2% biaxially compressed free-standing ML 2H-MoS2 containing one Ti_Mo defect was studied in HSE (remark: such sites, shapes and spins missed their lab check), where its minimum Ti–S distance for defect charge +1 equals 2.39 Å, its q_Bader(Ti), charge state +1 equals 1.71 e, its minimum Ti–S distance for defect charge 0 equals 2.37 Å, its q_Bader(Ti), charge state 0 equals 1.70 e, its total magnetic moment (spin only) in charge state -1 equals 1 μ_B and its minimum Ti–S distance for defect charge -1 equals 2.35 Å.